Computed values

amorphous SiO2 with 4.1 F per nm², etch step (*O)2SiF2 + CF3(g) → (*O)SiF2(CF3) + *O• (CF3• breaking the Si-O back bond, from the Si side), at a site with one Si that starts bonded to F at 1.56, F at 1.58, O at 1.60 and O at 1.61 Å, whose 1.61 Å bond breaks, 1.45 nm² cell by transition-state theory on HSE06-D3(BJ)//r²SCAN+rVV10 with a ωB97M-V cluster correction (remark: r2SCAN+rVV10 missed its lab check on barriers; a lower path may exist; one patch of a glass that a learned potential made; one site of one small amorphous model; semilocal DFT tends to lower or remove radicals' barriers; the surface is metastable, as it has a lower form) -> log10 of the rate of crossing the barrier in s⁻¹ (from the gas at 1 Torr, per free site, 25 °C) -43.6, log10 of the rate of crossing the barrier in s⁻¹ (from the gas at 1 Torr, per free site, 250 °C) -24.2, log10 of the rate of crossing the barrier in s⁻¹ (from the gas at 1 Torr, per free site, 600 °C) -13.6, log10 of the rate constant of crossing the barrier in s⁻¹ (from the adsorbed state, 25 °C) -34.0
stepped H-covered Si(001)-(2×1) with SB steps of the nonrebonded type, reaction SiCl4(g) + H* → SiCl3* + HCl(g) (exchange with a surface group; the two bonds swap partners) at a surface Si atom at a step's edge, cell cross-section 4.73 nm² parallel to the surface by transition-state theory on RPBE//r²SCAN+rVV10 (remark: not checked against measurements) -> log10 of the rate of crossing the barrier in s⁻¹ (from the gas at 1 Torr, per free site, 400 °C) -23.6, log10 of the rate of crossing the barrier in s⁻¹ (from the gas at 1 Torr, per free site, 600 °C) -17.6, log10 of the rate of crossing the barrier in s⁻¹ (from the gas at 1 Torr, per free site, 800 °C) -13.8, log10 of the rate of crossing the barrier in s⁻¹ (from the gas at 1 Torr, per free site, 1000 °C) -11.2